Computed values

formula & case & functional & Ti–F Wiberg bond index & min. Ti–O(hydroxo) Wiberg bond order (WBO) & highest WBI among the Ti–OH bonds \\
\hline
aqueous species TiF(OH)$_4$²⁻ & five-coordinate trigonal bipyramid, doublet state & ωB97M-V/SMD//B3LYP-D4 with no outer waters & 0.40 & 0.53 & 0.65 \\